DFT results

## elementary step N2H4* → 2NH2* on the Rh(100) surface
optB88-vdW//rev-vdW-DF2 results
remark: not checked against measurements
reaction energy with each species adsorbed separately: -1.88 eV